Task: estimate the LDA result for tetragonal MoAlSb in I4mm, tetragonal.
Answer: DOS near EF (about ±0.4 eV) 0.185 states/eV per atom

Q: What does r²SCAN give for tetragonal La3Zn2Si in P4/mmm, tetragonal?
A: The ρ × λ parallel to the c axis is 30.81 10⁻¹⁶ Ω m².